Computed values

With HSE06, we obtain for NaTaN2 in P2/c, No. 13 a calculated Eg of 2.33 eV.
With TASK, we obtain for Mg7SiN6 in Ibam, No. 72 a calculated min. direct gap minus Eg (TASK mGGA) of 0.18 eV.
With HSE06, we obtain for In24MoSi23O72 in C2, No. 5 a calculated Eg of 2.14 eV.
Calculations on Pa5Sc3 in P4/mmm with r²SCAN yield a formation enthalpy of 0.07 eV per atom.